First-principles data

* InGaPSb in R3m, no. 160, +0.75% (0001) biaxial strain: PBEsol min. optical phonon freq. at Γ (imag. as negative) 46.61 cm-1